First-principles data

When Ga$_2$Sr$_3$As$_4$ [C2/m, #12] is calculated with PET-OMAD-S (machine-learned potential), the Hill-averaged shear modulus G$_H$ is 14.30 GPa, the isotropic Young's modulus in the Voigt–Reuss–Hill (VRH) scheme is 38.01 GPa, the polycrystalline Poisson's ratio ν (Hill average) is 0.329, the longitudinal sound speed in the polycrystalline material is 3.329 km s⁻¹, the polycrystalline transverse sound velocity is 1.682 km s⁻¹ and the Debye temperature from elastic constants is 190.4 K. When In2Ga2PSb3 [P-4m2] is calculated with N12, the Hill-averaged shear modulus G$_H$ is 29.18 GPa, the isotropic Young's modulus in the Voigt–Reuss–Hill (VRH) scheme is 73.50 GPa, the C11 is 94.74 GPa, the C12 is 20.62 GPa, the C13 is 37.24 GPa and the C33 is 79.08 GPa. We ran r2SCAN meta-GGA on Al$_3$InSbAs$_3$ [P3m1, #156] (on the lattice of GaAl3SbAs3) and found that its Hill-averaged shear modulus G$_H$ is 35.66 GPa, its isotropic Young's modulus in the Voigt–Reuss–Hill (VRH) scheme is 93.37 GPa, its C11 is 132.9 GPa, its C12 is 60.16 GPa and its C13 is 46.77 GPa. When Mg2ZrPbO6 [R3] is calculated with r2SCAN meta-GGA, the Hill-averaged shear modulus G$_H$ is 79.88 GPa, the isotropic Young's modulus in the Voigt–Reuss–Hill (VRH) scheme is 203.4 GPa, the C11 is 276.1 GPa, the C12 is 117.8 GPa and the C13 is 87.12 GPa. We ran MACE-MPA-0 (machine-learned potential) on Y4Sc3GaO12 [P-1] and found that its Hill-averaged shear modulus G$_H$ is 78.82 GPa, its isotropic Young's modulus in the Voigt–Reuss–Hill (VRH) scheme is 203.7 GPa, its polycrystalline Poisson's ratio ν (Hill average) is 0.292, its longitudinal sound speed in the polycrystalline material is 7.264 km s⁻¹, its polycrystalline transverse sound velocity is 3.934 km s⁻¹ and its Debye temperature from elastic constants is 566.8 K. We ran GGA-PBEsol on LiNbRhIn [F-43m] (on the lattice of LiNbRhAl) and found that its Hill-averaged shear modulus G$_H$ is 92.69 GPa, its isotropic Young's modulus in the Voigt–Reuss–Hill (VRH) scheme is 244.2 GPa, its C11 is 301.1 GPa, its C12 is 183.4 GPa and its C44 is 125.7 GPa. We ran EAM (force field) on Al$_3$PtTiTa [P$\bar{3}$m1, #164] (P-3m1 order with 62% unlike pairs) (remark: doubtful: it relaxed to a cell whose proportions differ from the given one's by over 8%) and found that its Hill-averaged shear modulus G$_H$ is 24.12 GPa, its isotropic Young's modulus in the Voigt–Reuss–Hill (VRH) scheme is 67.65 GPa, its highest zone-center phonon frequency of the computed cell is 427.6 1/cm, its energy relative to the P63mc ordering is -11.99 meV/atom, its polycrystalline Poisson's ratio ν (Hill average) is 0.402 and its longitudinal sound speed in the polycrystalline material is 4.201 km s⁻¹. We ran MACE-MPA-0 (machine-learned potential) on Cu$_4$Co$_4$TaTi$_3$ [Pmm2, #25] and found that its Hill-averaged shear modulus G$_H$ is 53.02 GPa, its isotropic Young's modulus in the Voigt–Reuss–Hill (VRH) scheme is 143.7 GPa, its polycrystalline Poisson's ratio ν (Hill average) is 0.355, its longitudinal sound speed in the polycrystalline material is 5.184 km s⁻¹, its polycrystalline transverse sound velocity is 2.456 km s⁻¹ and its Debye temperature from elastic constants is 351.5 K. We ran PET-OMat-S (machine-learned potential) on Hf$_5$Se$_4$ [I4/m, #87] and found that its Hill-averaged shear modulus G$_H$ is 47.02 GPa, its isotropic Young's modulus in the Voigt–Reuss–Hill (VRH) scheme is 119.9 GPa, its C11 is 134.0 GPa, its C12 is 63.24 GPa, its C13 is 62.51 GPa and its C33 is 157.5 GPa. When Al$_2$Pu [Fd$\bar{3}$m, #227] is calculated with r2SCAN meta-GGA (remark: not the ground state; doubtful), the Hill-averaged shear modulus G$_H$ is 56.38 GPa, the isotropic Young's modulus in the Voigt–Reuss–Hill (VRH) scheme is 136.3 GPa, the C11 is 164.8 GPa, the C12 is 34.69 GPa, the C44 is 51.23 GPa and the polycrystalline Poisson's ratio ν (Hill average) is 0.209. When Co$_3$MoSi$_5$ [I$\bar{4}$m2, #119] is calculated with PET-OMat-S (machine-learned potential), the Hill-averaged shear modulus G$_H$ is 72.40 GPa, the isotropic Young's modulus in the Voigt–Reuss–Hill (VRH) scheme is 189.6 GPa, the C11 is 278.8 GPa, the C12 is 96.68 GPa, the C13 is 122.9 GPa and the C33 is 249.2 GPa. When Ni$_5$Co$_4$Cu$_3$ [Pmm2, #25] is calculated with PET-OMat-S (machine-learned potential), the Hill-averaged shear modulus G$_H$ is 76.36 GPa, the isotropic Young's modulus in the Voigt–Reuss–Hill (VRH) scheme is 201.4 GPa, the polycrystalline Poisson's ratio ν (Hill average) is 0.319, the longitudinal sound speed in the polycrystalline material is 5.642 km s⁻¹, the polycrystalline transverse sound velocity is 2.912 km s⁻¹ and the Debye temperature from elastic constants is 435.6 K.